Simulation summary

Al-doped tetragonal (P42/nmc) Hf<sub>0.5</sub>Zr<sub>0.5</sub>O<sub>2</sub> with Al on 6.25% of cation sites and compensating vacancies on 1.56% of O sites, epitaxially strained to the (111) plane of the polar phase at -3% biaxial strain, in its own lowest-energy orientation, single Hf<sub>15</sub>Zr<sub>15</sub>Al<sub>2</sub>O<sub>63</sub> SQS; r2SCAN+rVV10 (remark: the tetragonal cell is distorted, and is tetragonal only on average); effective number of nearest neighbors of O: 3.1; mean O bond length: 2.104 Å
Cu3Au-type ZnPt<sub>3</sub>, r2SCAN-relaxed structure; LAK; ballistic conductance per unit area across the (001) plane: 1.12 ×10¹⁵ S/m²; ballistic conductance per unit area across the (110) plane: 1.13 ×10¹⁵ S/m²; ballistic conductance per unit area across the (111) plane: 1.15 ×10¹⁵ S/m²
baddeleyite-type hafnium(IV) oxide, vanadium-on-Hf substitution, net magnetization 2 μB (q = -1), 3 μB (q = -2); HISS (remark: this method missed its lab check); double acceptor level (-2/-1) above E<sub>v</sub>: 5.10 eV; double acceptor level (-2/-1) below E<sub>c</sub>: 1.48 eV
gas-phase reaction ReCl3 → ReCl2 + Cl; r2SCAN-D4//PBE0-D3(BJ) (remark: a ground state's spin is unsure); DH_298 (bond dissociation enthalpy): 333.4 kJ mol⁻¹